Within rev-vdW-DF2, the band of the O-H stretch of OH bonded to two Hf (2 modes per cell) at the reacting site before the step O-H* + HfCp2Cl2 → O-Hf(C5H5)2Cl* + HCl on hydroxylated m-HfO2(-111) surface (OH coverage: 2.3 nm⁻² terminal, 2.3 nm⁻² bridging) (1.3 nm² surface cell) (remark: not checked against measurements; other bonds also changed, which the equation doesn't show) is found to have an infrared intensity (per cell, field normal to the surface) of 15 km/mol. The Y(Hf)–La(Zr) complex in ordered Hf0.5Zr0.5O2 (Pc, monoclinic) (polar orthorhombic phase, alternating Hf/Zr (001) layers, charge state 0) was studied in DFT-r2SCAN, where its Bader charge of Zr (one atom 3.0 Å from the defect's centre) equals 2.65 e, its Bader charge of O (mean over 2 atoms 3.2 Å from the defect's centre, the lower in value of 2 sorts there) equals -1.35 e, its Bader charge of O (one atom 3.2 Å from the defect's centre, the higher in value of 2 sorts there) equals -0.74 e, its Bader charge of O (one atom 3.5 Å from the defect's centre) equals -1.33 e, its Bader charge of O (one atom 3.9 Å from the defect's centre) equals -1.34 e and its Bader charge of O (mean over 2 atoms 4.0 Å from the defect's centre) equals -1.35 e. O on P's site next to a vacancy of In in zinc-blende InP (F-43m) (charge -1, spin 1/2, about Cs symmetry, nucleus: P with 3 In at 2.55 Å, with the most spin) was studied in DD-PBE0 on HSE06 geometries, where its net spin on the atom (in its Voronoi cell) equals 0.686 electrons. Within r2SCAN + transition-state theory with a kT/h prefactor, an O vacancy near the interface of SiO2 on polar 4H-SiC surfaces (5.6 Å into the amorphous SiO2 from interface 2, the C face, (000-1), of 4H-SiC against SiO2, total charge 0, reaction: Si-Si + H2O → Si-OH + H-Si) (remark: one path at one site in one model; an end point may not be fully relaxed; not checked against measurements) is found to have a log10 of the zero-point-corrected forward rate per second (at 125 °C) of -9.0, a log10 of the zero-point-corrected forward rate per second (at 400 °C) of 0.2, a log10 of the zero-point-corrected reverse rate per second (at 125 °C) of -26.2 and a log10 of the zero-point-corrected reverse rate per second (at 400 °C) of -10.0. Within r2SCAN ΔSCF on r2SCAN+rVV10 geometries, a surface Ga atom (bonded to 5 O, and to O of the adsorbate; 1.8 Å below the adsorbate-free surface's top heavy atom) beside intact adsorbed HCOOH on OH-terminated β-Ga2O3(010) with 5.8 terminal and 5.8 bridging hydroxyls per nm² (surface coverage 0.73 nm⁻²) (remark: its lab check passed, but had no case like this; partly dissociated, with a bond stretched by over 18%; its calibration, in a metal, may not carry over; at best metastable, as a reacted form is lower) is found to have a core-level Ga 2p3/2 binding energy (from the vacuum level of the adsorbate-free surface, calibrated to one measured line) of 1122.69 eV. The etch step (*O)3Si(OH) + HF(g) + NH3(g) → (*O)2SiF(OH) + *OH + NH3(g) (HF breaking the Si-O back bond, with NH3 as the proton's relay) on α-cristobalite SiO2(101) with 4.9 single silanols per nm² (1.63 nm² cell) was studied in r2SCAN+rVV10 (remark: not checked against measurements; the product is barely a minimum), where its reaction energy (from the separated reactants to the adsorbed products, before desorption) equals -0.72 eV. Within HSE06 ΔSCF on r2SCAN geometries, a Zn atom (neighbours O at 1.81, 1.90 and 1.92 Å; nearest metal Zn at 2.76 Å; 2.36 Å from the defect) at an O vacancy (charge +2; the missing O was bonded to 1 In and 3 Zn; nearest metals Zn at 2.4 Å, In at 2.4 Å, Zn at 2.5 Å, Zn at 2.7 Å and Zn at 2.9 Å) in a-InZnO (In:Zn = 1:3) (remark: not checked against measurements; a learned potential made the glass; without the cell's charged background, about 0.2 eV higher per unit of positive charge) is found to have a core-level Zn 2p binding-energy shift (relative to its element's mean in the defect-free film) of 1.02 eV. a near-interface Si dangling bond with three Si back-bonds at HfO2/Si(001) (0.7 Å into the Si from interface 2, the lower (001) face of Si against HfO2, total charge 0, reaction: Si• + H2S → Si-SH + H) was studied in DFT-HSE06 (remark: one path at one site in one model; the released atom ends up bonded, not free; not checked against measurements), where its energy of the final state relative to the neutral dangling bond alone and H2S in the gas equals -0.20 eV. the reaction Al(iPr-amd)(C2H5)* → Al(iPr-amd)* + C2H5* on Al-terminated NiAl(100) (iPr-amd: N,N'-diisopropylacetamidinate) was studied in rev-vdW-DF2 (remark: this method puts whole depositions too far uphill), where its reaction energy (each species adsorbed separately) equals -0.09 eV. The Li(Ga)–As(N) complex in wurtzite GaN (P63mc, hexagonal) (charge +1, spin 1/2, about C1 symmetry, nucleus: Ga with 4 N at 1.91 to 2.26 Å and 1 Li at 2.51 Å, 4.02 Å from the atom with the most spin) was studied in DFT-HSE06 (remark: a lower, rearranged state exists; the isotropic part lacks core polarization), where its principal ⁶⁹Ga hyperfine value (smallest in size) equals 12.3 MHz, its principal ⁶⁹Ga hyperfine value (middle in size) equals 12.4 MHz and its principal ⁶⁹Ga hyperfine value (largest in size) equals 18.6 MHz. a lone Zn adatom at a square-microfaceted A step on Hf(0001) was studied in r2SCAN+rVV10 (remark: the slab's magnetism may be an artefact), where its energy at the step's foot relative to the terrace equals -0.492 eV. Nb substituting for one Cu atom at a depth of 1.0 Å in Al-terminated θ-CuAl2(001) was studied in rev-vdW-DF2 (remark: this method missed its lab check on pure metals), where its substitution energy (Nb taken from solid Nb, Cu returned to solid Cu) equals 0.91 eV. Within DLPNO-CCSD(T)/CBS//B3LYP-D4 plus ωB97M-V/SMD solvation, the aqueous reaction C2H12O4Si4 (SMILES C[Si]1(C)O[SiH2]O[SiH2]O[SiH2]O1) + HF → SiF(CH3)2(OSiH2OSiH2OSiH2OH) (solutes in molecular (undissociated) form, 1 M in pure water, implicit solvation only) (remark: checked against only a few measurements; the continuum hydrates HF too weakly) is found to have a Gibbs energy of reaction at 25 °C of -3.7 kJ/mol. Within transition-state theory on RPBE//r2SCAN+rVV10, the reaction F* + SiF3* → SiF4 (ligand's removal by a reducing agent's fragment; following SiF4 → SiF3* + F*; the grafted Si is bonded to two Cu of the surface) on adsorbate-free Cu(111) (0.88 nm² supercell) (remark: not checked against measurements) is found to have a log10 of the rate constant of crossing the barrier in s⁻¹ (100 °C) of 8.0, a log10 of the rate constant of crossing the barrier in s⁻¹ (200 °C) of 8.9, a log10 of the rate constant of crossing the barrier in s⁻¹ (300 °C) of 9.5 and a log10 of the rate constant of crossing the barrier in s⁻¹ (400 °C) of 9.9. Within r2SCAN+rVV10, a shorted capacitor of wurtzite Al0.86B0.14N (0001) between N-ended TaN(111) electrodes (8 cation planes thick, ordered alloy with zigzag chains of the rarer cation, rock-salt TaN strained to fit the film, single domain, at the interface that the polarization points toward) (remark: not checked against measurements; an electrode reconstructed; an interface reacted) is found to have an areal density of contacts from the film's Al to the electrode's N of 10.8 per nm², a shortest length of contacts from the film's Al to the electrode's N of 1.91 Å, a mean length of contacts from the film's Al to the electrode's N of 1.96 Å, an areal density of contacts from the film's Al to the electrode's Ta of 10.8 per nm², a shortest length of contacts from the film's Al to the electrode's Ta of 3.11 Å and a mean length of contacts from the film's Al to the electrode's Ta of 3.19 Å. Within DFT-r2SCAN, vacancy-trapped hydrogen in Ta (P42/mnm, tetragonal) (energetically most favorable Ta site, H adjacent to 4 Ta) is found to have a vibrational energy ħω of H in the fixed host (lowest of three modes) of 96 meV, a vibrational energy ħω of H in the fixed host (middle of three modes) of 104 meV and a vibrational energy ħω of H in the fixed host (highest of three modes) of 143 meV. Within rev-vdW-DF2, an adlayer of vtms on Al/Cu-terminated η2-CuAl(001) (axes b < c < a) (1.48 nm² cell, vtms: vinyltrimethylsilane, SiC5H12) (remark: not checked against measurements) is found to have a mean adsorption energy per adsorbate (negative if bound) (0.7 per nm²) of -1.63 eV, a mean adsorption energy per adsorbate (negative if bound) (1.4 per nm²) of -1.63 eV, a mean adsorption energy per adsorbate (negative if bound) (2.0 per nm²) of -1.56 eV and a mean adsorption energy per adsorbate (negative if bound) (2.7 per nm²) of -1.40 eV. Within PBEsol ΔSCF on r2SCAN+rVV10 geometries, an O atom (in C2H3O2; bonded to C, and to Ta of the surface) of reacted acetic acid (split into C2H3O2 (on Ta) and H (on O)) on OH-terminated amorphous Ta2O5 (4.7 OH nm⁻²) (surface coverage 0.79 nm⁻²) (remark: its lab check passed, but had no case like this; one small patch, and a learned potential made the glass; the surface is metastable, as it has a lower form; other products may be lower) is found to have a core-level O 1s binding energy (from the vacuum level of the adsorbate-free surface, calibrated to one measured line) of 536.46 eV and a core-level O 1s binding-energy shift (relative to the substrate's own line) of 1.12 eV. Within rev-vdW-DF2, CH2CHCHCH2* → CH2CHCHCH* + H* on Rh(100) is found to have a C-H distance in the transition state (breaking bond) of 1.62 Å, a magnitude of the transition state's imaginary frequency (rigid slab) of 791 cm-1, a net Bader charge on the adsorbate in the transition state of -0.25 e and a zero-point correction to the forward barrier of -0.15 eV. the reaction W((CH3)3CN)2(N(CH3)2)2(g) + 2 Zn(C2H5)2(g) → W(s) + 2 Zn(g) + 2 CH3C(CH2)CH3(g) + 4 C2H4(g) + 4 HCN(g) + 7 H2(g) was studied in optB88-vdW//rev-vdW-DF2 (remark: this method missed its lab check, putting depositions too far uphill), where its electronic reaction energy equals 13.20 eV, its reaction free energy with each gas at 1 bar (200 °C) equals 0.71 eV, its reaction free energy with each gas at 1 bar (300 °C) equals -1.47 eV and its reaction free energy with each gas at 1 bar (400 °C) equals -3.65 eV. An O atom (bonded to 2 In and 1 Ga; 3.14 Å from the defect) at interstitial H (charge -1; as a hydroxyl; nearest metals Ga at 2.6 Å, Ga at 2.6 Å, Ga at 2.8 Å, Ga at 2.8 Å and In at 3.0 Å) in amorphous In-Ga oxide (In:Ga = 1:5) was studied in DFT-r2SCAN (remark: such values missed their lab check; a learned potential made the glass; the structure isn't a minimum in HSE06; metals trap two of the electrons, and in HSE06 such forms are almost never as stable as charge +1; includes a lasting rearrangement of the glass), where its quadrupole coupling C_Q of ¹⁷O equals 5.66 MHz and its field-gradient asymmetry η equals 0.28. the short-circuited Rh/o-Hf0.5Zr0.5O2/Rh heterostructure (polar Pca2_1 phase, all layers (111)-oriented) (6 cation planes thick, ordered alloy, fcc Rh strained to fit the film, abrupt single-domain model, polarization counted from cubic fluorite, with 1/2 H added for each outermost cation at its top interface, polarized away from the top interface) was studied in TASK on r2SCAN+rVV10 geometries (remark: the same calculation in HSE06 missed its lab check), where its electron barrier (interface that the polarization points away from) equals 2.58 eV, its electron barrier (interface that the polarization points toward) equals 2.60 eV, its hole barrier (interface that the polarization points away from) equals 2.73 eV and its hole barrier (interface that the polarization points toward) equals 2.72 eV. substitutional H at a site 4.4 Å below the Mo(110) surface (H displaced to one side of the vacant site, energy includes forming the vacancy) was studied in rev-vdW-DF2 (remark: this method missed its lab check on pure metals), where its substitution energy (H taken from gaseous ½ H2, Mo returned to solid Mo) equals 2.51 eV. Within a mean-field microkinetic model on r2SCAN+rVV10//rev-vdW-DF2 (worse than guessing on published processes), iridium thermal ALD on Ir(111), precursor IrH(PF3)4, second reactant CH3CH2I, third reactant H2 (doses: 10 Pa for 2 s then 100 Pa for 10 s then 100 Pa for 10 s, with 5 s purges) (remark: this model missed its lab check; unlimited, CVD-like growth from an endless supply of gas) is found to have a net Ir growth per cycle (300 °C) of 0.41 atoms/nm².